At the HSEsol level, the SnSi2Ge3 (100) surface (space group I-4m2) (slab thickness 6.1 Å, H-passivated) shows a calculated bandgap energy of 1.67 eV. At the r²SCAN level, a neutral vacancy on the scandium sublattice (VSc) (site 1 of 2) in Sc3InN4 (space group I4/mmm) (calculated in a cell of 32 atoms) (remark: doubtful: the moment doesn't fit the electron count, so bands are partly filled on this k-mesh) shows a total spin magnetic moment of the cell of 2.222 Bohr magnetons and a highest spin moment of any atom of 0.237 Bohr magnetons. At the GGA-PBE level, the ScNi2Si2 (100) surface (space group I4/mmm) (thickness t = 7.6 Å) shows an E_vac − EF of 4.43 eV. According to PET-OMAD-S+D3(BJ) (machine-learned potential), the (110) surface of HfSiO4 (space group F-43m) (5.8 Å film) has a specific surface energy of 1.56 J m-2.